Calculations on LiNiO2 (C2/m) with r²SCAN+U yield a shear modulus μ of 92 GPa and a modulus of elasticity in tension of 231 GPa.
Calculations on Ni2Mn3O8 (C2/m) with r2SCAN yield a shear modulus μ of 84 GPa and a modulus of elasticity in tension of 215 GPa.
With r2SCAN, we obtain for YScAl2O6 (C2/c) a shear modulus μ of 77 GPa and a modulus of elasticity in tension of 196 GPa.
With r2SCAN, we obtain for Sr8Ti7VN16 (P4mm) a shear modulus μ of 56 GPa and a modulus of elasticity in tension of 147 GPa.
Calculations on NbOsIr (I41/amd) with r2SCAN yield a shear modulus μ of 152 GPa and a modulus of elasticity in tension of 393 GPa.
With r²SCAN+rVV10, we obtain for Pm3Yb3TlPbN2 (R-3m) a shear modulus μ of 59.2 GPa and a modulus of elasticity in tension of 142 GPa.
Calculations on CdMnGeO4 (P4122) with r²SCAN+U+rVV10 yield a shear modulus μ of 50 GPa and a modulus of elasticity in tension of 135 GPa.
Calculations on MnGeSbO6 (Pmn21) with r²SCAN+U yield a shear modulus μ of 86 GPa and a modulus of elasticity in tension of 220 GPa.
Calculations on CuPN2 (I-42d) with r2SCAN yield a shear modulus μ of 108 GPa and a modulus of elasticity in tension of 279 GPa.
With r2SCAN, we obtain for Cu10In4Ga5AlS20 (P1) a shear modulus μ of 33 GPa and a modulus of elasticity in tension of 88 GPa.
With r2SCAN, we obtain for V5O6 (P-1) a shear modulus μ of 83 GPa and a modulus of elasticity in tension of 215 GPa.
Calculations on Ga2V2S5 (R-3m) with r2SCAN yield a shear modulus μ of 21 GPa and a modulus of elasticity in tension of 52 GPa.
With r2SCAN, we obtain for Mn22SnB6 (Fm-3m) a shear modulus μ of 107 GPa and a modulus of elasticity in tension of 244 GPa.
Calculations on Ti24W32C39 (R3m) with r2SCAN yield a shear modulus μ of 140.9 GPa and a modulus of elasticity in tension of 366 GPa.
With r²SCAN+rVV10, we obtain for InSe (C2/m) a shear modulus μ of 10 GPa and a modulus of elasticity in tension of 24 GPa.
With r2SCAN, we obtain for Na2Ba12Ni7O27 (P321) a shear modulus μ of 48 GPa and a modulus of elasticity in tension of 126 GPa.
With PBEsol, we obtain for ErCrCoSi2 (P4/nmm) a shear modulus μ of 75 GPa and a modulus of elasticity in tension of 193 GPa.
Calculations on ZnV3O6 (Pc) with r²SCAN+U yield a shear modulus μ of 83 GPa and a modulus of elasticity in tension of 218 GPa.
With r2SCAN, we obtain for CaCd4O5 (I4/m) a shear modulus μ of 58 GPa and a modulus of elasticity in tension of 154 GPa.
With r²SCAN+U, we obtain for Y2Mn2O7 (Fd-3m) a shear modulus μ of 121 GPa and a modulus of elasticity in tension of 303 GPa.
With r2SCAN, we obtain for HfZn3 (Cmcm) a shear modulus μ of 41 GPa and a modulus of elasticity in tension of 109 GPa.
With r2SCAN, we obtain for CaAu2Al (Pnma) a shear modulus μ of 29 GPa and a modulus of elasticity in tension of 77 GPa.
With PBEsol, we obtain for KNiCoSe2 (I-4m2) a shear modulus μ of 27 GPa and a modulus of elasticity in tension of 67 GPa.
Calculations on SrAgAs (P63/mmc) with r²SCAN+rVV10 yield a shear modulus μ of 37 GPa and a modulus of elasticity in tension of 92 GPa.
Calculations on Mg4HfPd15 (P4/mmm) with r2SCAN yield a shear modulus μ of 47 GPa and a modulus of elasticity in tension of 128 GPa.
Calculations on Ge3Sb2Se3 (Pm-3m) with r²SCAN+D4 yield a shear modulus μ of 32 GPa and a modulus of elasticity in tension of 82 GPa.
Calculations on Nb3Fe2Pd (Fd-3m) with PBEsol yield a shear modulus μ of 28 GPa and a modulus of elasticity in tension of 82 GPa.
Calculations on Nb3TcO10 (I4/mmm) with r2SCAN yield a shear modulus μ of 69 GPa and a modulus of elasticity in tension of 182 GPa.
Experimentally, As2Se3 (amorphous) has a shear modulus of 7 GPa. Experimentally, As2Se3 (amorphous, glass) has a Young's modulus of 18.3 GPa. Calculations on As2Se3 (R-3m) with r²SCAN+D4 yield a shear modulus μ of 24 GPa and a modulus of elasticity in tension of 60 GPa.
Calculations on Ti10RhSb5 (I422) with r2SCAN yield a shear modulus μ of 62.8 GPa and a modulus of elasticity in tension of 163 GPa.
With r2SCAN, we obtain for Rb2MgHfO4 (Pnnm) a shear modulus μ of 58 GPa and a modulus of elasticity in tension of 146 GPa.
Calculations on SrBiCdFeO6 (P21) with r²SCAN+U yield a shear modulus μ of 64 GPa and a modulus of elasticity in tension of 169 GPa.